Computed values

Formula; Space group; Case; Method; Remark; Result
Ba₃UFeSe₆; R3̄c; Al incorporated on the Fe sublattice, 1 of 4 replaced; DFT-r2SCAN; not the ground state; "density of states N(E) averaged over approximately EF ± 0.4 eV 0.305 states/eV per atom; spin polarization ratio near the Fermi energy 76.09 %; net spin magnetisation per cell 21 μB; largest atomic spin magnetic moment 3.469 μB"
La2YO3; P-3m1; -; DFT-r2SCAN; -; calculated Eg 0.00 eV